According to DD-PBE0 + transition-state theory with r2SCAN prefactors, interstitial H in amorphous In-Ga-Zn oxide (In:Ga:Zn = 4:1:1) (174-atom sample no. 7) (remark: a learned potential made the glass; the activation energy is too high, to judge by measurements; corrected for the glass's own relaxation) has a log₁₀(D / cm² s⁻¹) in charge state +1 at 100 °C of -14.1, a log₁₀(D / cm² s⁻¹) in charge state +1 at 200 °C of -11.5, a log₁₀(D / cm² s⁻¹) in charge state +1 at 300 °C of -9.8 and a log₁₀(D / cm² s⁻¹) in charge state +1 at 400 °C of -8.7.
According to DD-PBE0 + transition-state theory with r2SCAN prefactors, hydrogen interstitial (H_i) in a-In-Ga-Sn-O with In:Ga:Sn = 4:1:1 (realization no. 3 of the 155-atom cell) (remark: a learned potential made the glass; the activation energy is too high, to judge by measurements on In-Ga-Zn oxides; the highest saddle's energy is only estimated) has a log₁₀(D / cm² s⁻¹) in charge state +1 at 100 °C of -19.0, a log₁₀(D / cm² s⁻¹) in charge state +1 at 200 °C of -15.3, a log₁₀(D / cm² s⁻¹) in charge state +1 at 300 °C of -12.9 and a log₁₀(D / cm² s⁻¹) in charge state +1 at 400 °C of -11.2.
At the DD-PBE0 + transition-state theory with r2SCAN prefactors level, hydrogen interstitial (H_i) in a-In-Ga-Zn-O with In:Ga:Zn = 2:2:1 (realization no. 3 of the 168-atom cell) (remark: a learned potential made the glass; the activation energy is too high, to judge by measurements) shows a base-10 logarithm of the defect diffusivity in cm²/s at 100 °C, Fermi energy at the conduction band edge, with trapping at charge -1 of -18.4 and a base-10 logarithm of the defect diffusivity in cm²/s at 200 °C, Fermi energy at the conduction band edge, with trapping at charge -1 of -14.9.
According to HSE06 (relaxed in HSE06) + transition-state theory with r2SCAN prefactors, hydrogen interstitial (H_i) in a-In-Sn-Zn-O with In:Sn:Zn = 3:1:2 (sample-averaged value) (remark: a learned potential made the glass; the activation energy is too high, to judge by measurements on In-Ga-Zn oxides) has a base-10 logarithm of the defect diffusivity in cm²/s at 100 °C, Fermi energy at the conduction band edge, with trapping at charge -1 of -16.6, a base-10 logarithm of the defect diffusivity in cm²/s at 200 °C, Fermi energy at the conduction band edge, with trapping at charge -1 of -13.5, a base-10 logarithm of the defect diffusivity in cm²/s at 300 °C, Fermi energy at the conduction band edge, with trapping at charge -1 of -11.5 and a base-10 logarithm of the defect diffusivity in cm²/s at 400 °C, Fermi energy at the conduction band edge, with trapping at charge -1 of -10.1.